Computed values

| formula | symmetry | system | theory | result |
|---|---|---|---|---|
| Mg2CdZn3O6 | P3m1 | - | PBE | lattice constant a 3.094 Å; lattice constant c 15.26 Å |
| Zr2IrAuSn2 | R3m, #160 | ruthenium atom occupying an iridium lattice site (RuIr), 1 in 4 | PBEsol | lattice constant a 4.506 Å; mean distance from the doped site to its 8 nearest neighbours 2.705 Å; change in volume per atom -0.014 % |
| ordered MoS1.5Se0.25Te0.25 | Pm, #6 | bromine atom occupying a sulfur lattice site (BrS) (site 5 of 6), 1 in 12 | PBE+D3(BJ) | lattice constant a 5.567 Å; lattice constant b 3.218 Å; lattice constant c 12.46 Å; mean distance from the doped site to its 3 nearest neighbours 2.644 Å; change in volume per atom 1.358 % |
| Cd6S3SeTe2 | P3m1, #156 | indium atom occupying a cadmium lattice site (InCd) (site 3 of 6), 1 in 18 | PBEsol | lattice constant a 4.331 Å; lattice constant c 21.10 Å; mean distance from the doped site to its 4 nearest neighbours 2.657 Å; change in volume per atom 0.837 % |
| PdAsP | Cc | Ag substituting for Pd, 8.33% Ag | LDA | lattice constant a 6.864 Å; lattice constant b 6.020 Å; lattice constant c 6.006 Å; mean distance from the doped site to its 4 nearest neighbours 2.446 Å; change in volume per atom 0.654 % |
| InGa2AlP4 | Amm2 | - | r2SCAN | lattice constant a 3.934 Å; lattice constant b 7.876 Å; lattice constant c 22.32 Å; density 3.892 g/cm³; mean distance to the nearest neighbour 2.386 Å; mean distance from Ga to its 4 nearest neighbours 2.380 Å |
| SnSi5 | C2/m, #12 | antimony atom occupying a tin lattice site (SbSn), 1 in 6 | LDA | lattice constant a 13.09 Å; lattice constant b 3.937 Å; lattice constant c 11.21 Å; mean distance from the doped site to its 4 nearest neighbours 2.569 Å; change in volume per atom -0.274 % |
| Ga2AlAs3 | Cm, #8 | - | PBE | lattice constant a 7.047 Å; lattice constant b 12.21 Å; lattice constant c 4.071 Å |